DFT results

Calculations on SiCl4 adsorbed on amorphous Al₂O₃ with 7.2 OH per 100 Å² of surface (1.11 nm² of surface per supercell) with transition-state theory on rev-vdW-DF2//r2SCAN+rVV10 (remark: not checked against measurements; includes a surface proton's move; one patch of a glass that a learned potential made; the slab has a lower form) yield an activation energy of non-dissociative desorption at 250 °C (Arrhenius) of 0.53 eV, a lg(k_des/s⁻¹), molecular desorption, T = 150 °C of 10.5, a lg(k_des/s⁻¹), molecular desorption, T = 250 °C of 11.8, a lg(k_des/s⁻¹), molecular desorption, T = 350 °C of 12.6 and a lg(k_des/s⁻¹), molecular desorption, T = 450 °C of 13.2. Calculations on Sc5Pt9Si7 (space group P-6) (r2SCAN structure) with HSE yield an average carrier speed at the Fermi level of 3.35 ×10⁵ m/s. With B2GP-PLYP-D3(BJ)//ωB97X-D3(BJ), we obtain for the gas-phase dissociative electron attachment e⁻ + GaMe3(PH3) → GaMe2(PH3) + CH3⁻ (remark: not checked against measurements) a thermochemical threshold at 0 K of 3.25 eV. With PBE0-D3(BJ)//ωB97X-D3(BJ), we obtain for the electron-induced cleavage of a free Co(CO)₂(NO)(OH₂) molecule into neutral Co(CO)₂(NO), the H₂O⁺ fragment ion and 2 outgoing electrons (remark: not checked against measurements) a thermochemical threshold at 0 K of 12.93 eV. With r²SCAN, we obtain for H_O (one H on an O site) in amorphous In-Sn-Zn oxide with In:Sn:Zn = 3:1:2 (q = 0, H–In = 1.85 Å, H–Sn = 1.94 Å, nearest O at 2.50 Å from H) (remark: a learned potential made the glass) a Bader atomic charge of H of -0.37 e. With r2SCAN+rVV10, we obtain for a vacuum-separated HfO₂ (001) slab containing 6 cation planes and constructed from the non-centrosymmetric orthorhombic structure (space group Pca2_1) (polar axis c, in-plane lattice relaxed, with areas as cut, with 1 × (OH⁻ added on the positive face and H⁺ added on the negative face) per 26 Å² cell) (remark: not checked against measurements; sensitive to the arrangement of H; the k-mesh can miss a band edge) an electron affinity (EA) based on the bulk conduction band edge, on the face with positive polarisation charge of 1.87 eV and an electron affinity χ of the negatively poled surface, referenced to the bulk conduction band minimum of 1.74 eV. Calculations on the first intermediate in the aqueous cleavage of the W-O bond of WO2(OH)-OWO2OH (a cluster model of WO3) by HF with H3O⁺ (3 further explicit waters, etchant at 1 mol/L, its parts already together, a path on which the metal first binds the new group; at this point: with the bond whole and a new group other than water on the metal) with B3LYP-D4/C-PCM yield a length of the W–O bond to the leaving group of 1.829 Å, a new W–F bond length of 1.922 Å and a ∠(new bond, bond to LG) of 152 °. With HSE, we obtain for V_O in bixbyite indium oxide (charge +1, spin 1/2, about C1 symmetry, nucleus: In with 6 O at 2.13 to 2.22 Å, 6.74 Å from the atom with the most spin) (remark: probably depends on the cell's size) an e²Qq/h of ¹¹⁵In of -118 MHz, a η_Q of 0.30, an integrated spin magnetization in the atom's Voronoi volume of 0.008 electrons, a l = 0 projected spin population in the atom's PAW sphere of 0.006 electrons and a PAW-sphere p spin population of the atom of 0.002 electrons. Calculations on SiH2F2 adsorbed on Si-terminated TaSi2(10-12) with r2SCAN+rVV10//rev-vdW-DF2 (remark: the same calculation in rev-vdW-DF2 missed its lab check on binding energies) yield a G_ads (harmonic), 10 Pa, 200 °C of 0.31 eV, a G_ads (harmonic), 10 Pa, 300 °C of 0.57 eV and a G_ads (harmonic), 10 Pa, 400 °C of 0.83 eV. With ωB97M-V//PBE0-D3(BJ), we obtain for the gas-phase reaction GaCl2(NEt2) → GaHCl2 + EtN=CHMe (remark: not checked against measurements) a ΔH_298K for the reaction of 107.8 kJ/mol, a Gibbs free energy of reaction at 298 K and 1 bar of 54 kJ/mol, a Gibbs free energy of reaction at 500 K and 1 bar of 14 kJ/mol and a Gibbs free energy of reaction at 700 K and 1 bar of -25 kJ/mol. With rev-vdW-DF2, we obtain for an ordered monolayer of the silanetriol C12H12O3Si (O-H* + R-Si(OH)3 → O-Si(OH)2R* + H2O, R = biphenyl-4-yl) on α-cristobalite SiO₂(101) (4.9 single silanols/nm²) (2.45 molecules per square nanometre, with 1 in the computational cell) (remark: this kind of calculation missed its lab check; such tilts were far too large; the silanes aren't cross-linked) an angle between the chain axis and the surface normal of 61 °. Calculations on Au on W's site in W (space group Im-3m) with r²SCAN (remark: the same calculation in PBEsol missed its lab check) yield a V_rel of 1.5 Å³, a biaxial strain coefficient of the formation energy, (110) plane, tensile strain positive of -35 meV/% and a ∂E_form/∂ε for [100] uniaxial loading with free lateral relaxation, tensile strain positive of -14 meV/%. Calculations on titanium-doped SnO₂ (space group P42/mnm) with 4.17% of the tin substituted (1.1×10²¹ dopant atoms/cm³) (neutral dopants on a regular lattice, r2SCAN cell of the dopant-free crystal, SOC off) with r²SCAN (remark: not checked against measurements) yield a VBM shift upon doping, with host-core alignment of 0.035 eV, a spectral weight P_Km(k) of the valence band edge state of 99 %, a titanium character of the valence band edge of 0.0 %, a dopant-induced CB edge shift (host-core reference) of 0.146 eV, an unfolded spectral weight of the conduction band minimum of 95 % and a Ti share of the CB edge of 0.8 %. With ωB97M-V//ωB97X-D3(BJ), we obtain for the gas-phase dissociation InH2(NMe2)⁺ → InH2⁺ + NMe2 (remark: not checked against measurements) a dissociation energy at 0 K of 1.99 eV. With ωB97M-V//PBE0-D3(BJ), we obtain for the gas-phase reaction Al(NMe2)3 → Al(NMe2)2 + NMe2 (remark: not checked against measurements) a bond dissociation enthalpy at 298 K of 397.7 kJ/mol, a Gibbs free energy of reaction at 298 K and 1 bar of 336 kJ/mol, a Gibbs free energy of reaction at 500 K and 1 bar of 294 kJ/mol and a Gibbs free energy of reaction at 700 K and 1 bar of 253 kJ/mol. With HSE, we obtain for interstitial H in the near-interface region of the Al₂O₃/GaN(0001) system (Al₂O₃ on N-face GaN(0001̄), interface 2, 5.1 Å deep in the GaN, 1 N neighbours for q = +1, 3 Ga for q = -1) (remark: one site in one model; a metastable level; this method missed its lab check) a vertical trap level above E_V of GaN, charge state 0 → -1 of 3.06 eV, an E(q = -1, geometry of q = 0) − E(q = -1, relaxed geometry) of 1.12 eV, a vertical trap level above E_V of GaN, charge state -1 → 0 of 1.04 eV, an E(q = 0, geometry of q = -1) − E(q = 0, relaxed geometry) of 0.91 eV and a configuration coordinate displacement ΔQ for the 0/-1 transition of 2.2 amu^½ Å. With ωB97M-V without VV10//ωB97X-D3(BJ), we obtain for gaseous WO2(OH)(OtBu) (name: (tert-butoxo)(hydroxo)dioxotungsten) (remark: not checked against measurements) an average static electronic dipole polarizability of 15.0 Å³. With ωB97X-D3(BJ), we obtain for the WCl₅···cyclo[CH₂SiH₂CH₂SiH₂] reactant complex leading to W(CH₂SiH₂CH₂SiH₂Cl)Cl₄ in the gas phase (doublet; second reactant: a molecular model of a carbosilane ring of two Si; surface modeled: a low-k organosilicate) a length of the W–Cl bond that is cleaved in the reaction of 2.33 Å, a Mayer bond order of the reaction's scissile W–Cl bond of 1.01, a length of the Si–C bond that is cleaved in the reaction of 1.86 Å, a Mayer bond order of the reaction's scissile Si–C bond of 1.08, a distance between the W and C atoms that become bonded in the reaction of 4.07 Å and a W-C Mayer bond order (bond formed by the reaction) of 0.00. Calculations on an O vacancy holding one H in amorphous In-Zn oxide (In:Zn = 1:1) (-1 charge state, H–Zn bond lengths 1.73 Å and 1.77 Å, shortest H···O distance 2.54 Å) with r²SCAN (remark: a learned potential made the glass; this method's wavenumbers just missed their lab check) yield an ω_max of H (harmonic) of 1264 1/cm and a Bader atomic charge of H of -0.46 e. Calculations on orthorhombic Ca2 Mg1 Pt2 (space group Immm, no. 71) ((110) surface orientation, [11̄1] transport direction, no grain boundaries, purely diffuse surface scattering) with r2SCAN + a Boltzmann size-effect model (remark: not checked against measurements; its bulk resistivity comes from a calculation that missed its lab check) yield a line resistivity at 295 K (5 nm CD, aspect ratio 1) of 49.0 uOhm cm, a line resistivity at 295 K (10 nm CD, aspect ratio 1) of 30.0 uOhm cm and a line resistivity at 295 K (20 nm CD, aspect ratio 1) of 20.2 uOhm cm. With CCSD(T)//ωB97X-D3(BJ), we obtain for the gas-phase dissociation InMe2(OH) → InMe2 + OH (remark: not checked against measurements) a BDE at 0 K of 4.05 eV. Calculations on dissociation of adsorbed CH₃CCC(CH₃)O into CH₃CCCCH₃* and O* on Al-terminated RuAl(100) with r2SCAN+rVV10//rev-vdW-DF2 (remark: not checked against measurements) yield a reaction energy for separately adsorbed reactants and products of -0.10 eV. Calculations on V_O in hexagonal lanthanum oxide (space group P3̄m1, no. 164) (charge +1, spin 1/2, on the O site with 6 La at a mean 2.73 Å, about D3d symmetry, nucleus: O with 4 La at 2.30 to 2.45 Å, 2.3 Å from the atom with the most spin, mean of 6 alike) with HSE yield a principal component of A(¹⁷O) with the smallest absolute value of -3.56 MHz, a principal component of A(¹⁷O) with the second-largest magnitude of -3.61 MHz, a ¹⁷O principal hyperfine coupling constant (largest in magnitude) of -5.50 MHz and a core-polarisation term of the isotropic ¹⁷O HFCC of 0.39 MHz. Calculations on Cr on Si's site in β-Si3N4 (space group P63/m) (charge +1, spin 1/2, about Cs symmetry, nucleus: Si with 4 N at 1.72 to 1.76 Å, 2.96 Å from the atom with the most spin, mean of 2 alike) with PBEsol on HSE06 geometries yield an integrated spin magnetization in the atom's Voronoi volume of 0.007 electrons.